Calculated properties

Task: estimate the HSE06 result for rhodium substituting for zinc in wurtzite ZnO in P6₃mc, No. 186 (charge +1, spin 1, about C3v symmetry, nucleus: Zn with 4 O at 1.94 to 2.01 Å, 2.99 Å from the atom with the most spin, mean of 3 alike) (remark: the isotropic part lacks core polarization).
Answer: principal ⁶⁷Zn hyperfine value (smallest in size) -1.55 MHz, principal ⁶⁷Zn hyperfine value (middle in size) -1.90 MHz and principal ⁶⁷Zn hyperfine value (largest in size) -1.94 MHz